Computed values

## rhombohedral AsO8Sr3V in R3m
rev-vdW-DF2 results
remark: doubtful: the cell and its end members may not have kept one structure
energy of mixing from Sr3V2O8 and Sr3As2O8 in the R-3m structure: -0.329 meV/atom